Calculated properties

Crystal & Space group & Theory & Longitudinal speed of sound [km/s] & Transverse speed of sound [km/s] & Debye temperature [K] & experimental value \\
\hline
LaFe4Sb12 & Im-3 & optB86b-vdW & 4.64 & 2.73 & 317 & longitudinal speed of sound 4.6 km/s (skutterudite, 298 K, 99% dense), transverse speed of sound 2.71 km/s (skutterudite, 298 K, 99% dense), Debye temperature 331 K (filled skutterudite, 298 K, diffraction, framework atoms (Fe, Sb) only, Debye model applied to room-temperature Uiso, atomic displacement parameters) \\